AmCa$_2$LaMn$_4$O$_{12}$ (No. 6) by r2SCAN+U -> site-projected magnetic moment of Am 5.32 Bohr magnetons
Np$_2$Se$_6$Tl$_3$Y (No. 12) by r2SCAN+rVV10 -> average QTAIM charge of Tl 0.56 e, average QTAIM charge of Y 1.94 e, average QTAIM charge of Np 1.78 e, average QTAIM charge of Se -1.20 e
K2Ag2PuTe4 (C2/m) by r2SCAN+rVV10 -> electron effective mass along a direction 4° from [100] 2.2 m_0, m$_e$*[010] 6.3 m_0, effective mass of electrons at an angle of 4° to the normal of the ab plane 14 m_0
Cr$_2$Ni$_3$Pt$_4$ (No. 12) by DFT (r2SCAN) -> magnitude of the Cr spin magnetic moment with spin-orbit coupling 2.79 Bohr magnetons
CuNi$_8$Zr$_3$ (No. 160) by DFT (r2SCAN) -> G-modulus 82.9 GPa, tensile modulus 217 GPa, Poisson's ratio ν 0.31, D$_{calc}$ 8.54 g cm⁻³, bulk modulus under hydrostatic loading 185 GPa, A^U 0.14
CaGeS2 (P21/m) by r2SCAN+rVV10 -> electron density-of-states effective mass 3.1 m_0, effective DOS N$_c$ (T = 300 K) 1.4e+20 per cm³, energy difference between the first and second conduction bands 0.04 eV, effective mass of holes 0.46 m_0, valence band DOS mass 1.2 m_0, 300 K effective density of valence-band states N$_V$ 3.2e+19 per cm³
Ag$_5$LaRa$_2$S$_6$ (No. 12) by r2SCAN+rVV10 -> cell volume per atom 24 A^3/atom
CrS$_8$Ta$_4$ (No. 194) by DFT (r2SCAN) -> Cr-3d N(E$_F$) per eV per Cr atom 0.25, Ta-5d N(E$_F$) per eV per Ta atom 0.48, S-3p N(E$_F$) per eV per S atom 0.066